Computed values

Q: What does LDA give for CuAgLi₂H₄O₄ (space group P2)?
A: The theoretical widest gap near the Fermi level is 1.352 eV and the theoretical gap between filled and empty levels is 1.352 eV.

Q: What does GLLB-SC give for a sheet of WMoSe4 (space group Pmmn) (2 layers) (remark: doubtful)?
A: The electron effective mass is 0.94 electron masses.

Q: What does PBEsol give for Na₆HgSb (space group P6̄m2)?
A: The lattice constant a is 6.863 Å and the lattice constant c is 5.443 Å.

Q: What does PBE+D3(BJ) give for an atomically thin sheet of SnHgSe₂ (space group Cm) (N = 2 layers)?
A: The theoretical smallest direct gap is 1.036 eV.